Computed values

HSE06 on r2SCAN geometries gives an In atom (with a share of the trapped electrons; neighbours O at 2.14, 2.21, 2.22 and 2.32 Å; nearest metal In at 2.85 Å; 2.85 Å from the defect) at interstitial H (charge -1; as a hydroxyl; nearest metals Zn at 2.5 Å, In at 2.6 Å, In at 2.9 Å, In at 2.9 Å and In at 3.0 Å) in amorphous ternary oxide containing indium and zinc in a mole ratio of 5 to 1 (remark: such values missed their lab check, which had only other elements; a learned potential made the glass; it may ionize in a larger cell; metals trap two of the electrons, and in HSE06 such forms are almost never as stable as charge +1) a C_Q(¹¹⁵In) of -215 MHz and a quadrupolar asymmetry of 0.55.
HSE06 on r2SCAN geometries gives an In atom (with a share of the trapped electrons; neighbours O at 2.10, 2.14, 2.26, 2.29 and 2.61 Å; nearest metal Zn at 2.87 Å; 1.84 Å from the defect) at an O vacancy with one H 2.3 Å away (charge -1; as H on metal; the missing O was bonded to 2 In and 2 Zn; the metals nearest to the vacant site are Zn at 1.6 Å, In at 1.8 Å, Zn at 1.9 Å, In at 2.3 Å and Ga at 3.4 Å) in amorphous InGaZnO$_{4}$ cooled from the melt at 270 K/ps (remark: such values missed their lab check, which had only other elements; a learned potential made the glass; it may ionize in a larger cell; metals trap two of the electrons, and in HSE06 such forms are almost never as stable as charge +1) a C_Q(¹¹⁵In) of 344 MHz and a quadrupolar asymmetry of 0.77.
r2SCAN predicts that an In atom (bonded to 5 O; 3.45 Å from the defect) (the higher in coupling of 2 such) at an O vacancy with one H 3.7 Å away (charge -1; as H on metal; the missing O was bonded to 2 In and 1 Ga; the metals nearest to the vacant site are In at 2.0 Å, In at 2.0 Å, In at 3.4 Å, In at 3.4 Å and In at 3.5 Å) in amorphous ternary oxide containing indium and gallium in a mole ratio of 3 to 1 (remark: such values missed their lab check, which had only other elements; a learned potential made the glass; metals trap two of the electrons, and in HSE06 such forms are almost never as stable as charge +1) has a C_Q(¹¹⁵In) of 278 MHz and a quadrupolar asymmetry of 0.35.
LAK on r2SCAN geometries predicts that an In atom (neighbours O at 2.07, 2.12, 2.15 and 2.16 Å; H at 1.89 Å; nearest metal In at 3.30 Å; 1.9 Å from the defect) at an O vacancy holding one H (charge -1; as H on metal; the missing O was bonded to 3 In and 1 Ga; nearest metals In at 1.8 Å, Ga at 1.9 Å, In at 2.4 Å, In at 2.8 Å and In at 3.4 Å) in amorphous In-Ga-Zn oxide (In:Ga:Zn = 10:1:1) (remark: such values missed their lab check, which had only other elements; a learned potential made the glass; it may ionize in a larger cell; metals trap two of the electrons, and in HSE06 such forms are almost never as stable as charge +1; the sign means little, as η is near 1) has a C_Q(¹¹⁵In) of -230 MHz and a quadrupolar asymmetry of 0.93.
r2SCAN predicts that an In atom (bonded to 6 O; 2.79 Å from the defect) at two interstitial H from a split H2 (charge 0; as one H on metal and a hydroxyl; the metals nearest to either H are Zn at 1.7 Å, Zn at 1.8 Å, Zn at 2.2 Å, In at 2.6 Å and In at 2.8 Å) in amorphous indium gallium zinc oxide with an atomic ratio of In:Ga:Zn = 2:1:3 (remark: such values missed their lab check, which had only other elements; a learned potential made the glass) has a C_Q(¹¹⁵In) of -358 MHz and a quadrupolar asymmetry of 0.34.
LAK on r2SCAN geometries gives an In atom (bonded to 5 O and 1 H; to 6 O without the defect; 2.06 Å from the defect) at an O vacancy holding two H (charge +2; as one H on metal and a hydroxyl; the missing O was bonded to 3 In and 1 Zn; nearest metals In at 2.1 Å, In at 2.3 Å, Zn at 2.3 Å, In at 2.6 Å and Ga at 3.3 Å) in amorphous indium gallium zinc oxide with an atomic ratio of In:Ga:Zn = 4:1:1 (remark: such values missed their lab check, which had only other elements; a learned potential made the glass) a C_Q(¹¹⁵In) of 136 MHz.
HSE06 on r2SCAN geometries gives an In atom (bonded to 6 O at 2.04 to 2.53 Å) in amorphous indium gallium zinc oxide with an atomic ratio of In:Ga:Zn = 2:1:1 (defect-free quenched configuration #8) (remark: such values missed their lab check, which had only other elements; a learned potential made the glass) a C_Q(¹¹⁵In) of -276 MHz.
HSE06 on r2SCAN geometries gives an In atom (bonded to 5 O; 3.83 Å from the defect) at interstitial H (charge +1; as a hydroxyl; nearest metals Zn at 2.4 Å, Zn at 2.5 Å, Zn at 2.5 Å, In at 2.6 Å and In at 2.7 Å) in amorphous indium gallium zinc oxide with an atomic ratio of In:Ga:Zn = 5:1:3 (remark: such values missed their lab check, which had only other elements; a learned potential made the glass; the structure isn't a minimum in HSE06; includes a lasting rearrangement of the glass; the sign means little, as η is near 1) a C_Q(¹¹⁵In) of -288 MHz.
LAK on r2SCAN geometries gives an In atom (with a share of the trapped electrons; neighbours O at 2.11, 2.16, 2.23 and 2.54 Å; nearest metal In at 2.87 Å; 1.7 Å from the defect) at an O vacancy (charge 0; the missing O was bonded to 3 In; nearest metals In at 1.7 Å, In at 2.1 Å, In at 3.4 Å, In at 3.6 Å and In at 3.8 Å) in amorphous ternary oxide containing indium and zinc in a mole ratio of 2 to 1 (remark: such values missed their lab check, which had only other elements; a learned potential made the glass; it may ionize in a larger cell) a C_Q(¹¹⁵In) of -249 MHz and a quadrupolar asymmetry of 0.36.
r2SCAN gives an In atom (bonded to 5 O; 3.58 Å from the defect) at an O vacancy holding one H (charge -1; as H on metal; the missing O was bonded to 2 In and 2 Zn; nearest metals In at 1.9 Å, Zn at 2.1 Å, Zn at 2.1 Å, In at 2.2 Å and Zn at 3.5 Å) in amorphous ternary oxide containing indium and zinc in a mole ratio of 1 to 2 (remark: such values missed their lab check, which had only other elements; a learned potential made the glass; it may ionize in a larger cell; metals trap two of the electrons, and in HSE06 such forms are almost never as stable as charge +1; the sign means little, as η is near 1) a C_Q(¹¹⁵In) of 173 MHz and a quadrupolar asymmetry of 0.94.
HSE06 on r2SCAN geometries predicts that an In atom (bonded to 4 O at 2.04 to 2.08 Å) in amorphous ternary oxide containing indium and gallium in a mole ratio of 2 to 1 (defect-free quenched configuration #7) (remark: such values missed their lab check, which had only other elements; a learned potential made the glass) has a C_Q(¹¹⁵In) of -160 MHz.
HSE06 on r2SCAN geometries gives an In atom (bonded to 6 O; 2.64 Å from the defect) at an O vacancy holding two H (charge +2; as one H on metal and a hydroxyl; the missing O was bonded to 2 In and 1 Ga; nearest metals Ga at 1.8 Å, In at 2.3 Å, In at 2.9 Å, In at 3.7 Å and Ga at 3.7 Å) in amorphous ternary oxide containing indium and gallium in a mole ratio of 1 to 1 (remark: such values missed their lab check, which had only other elements; a learned potential made the glass) a C_Q(¹¹⁵In) of -224 MHz.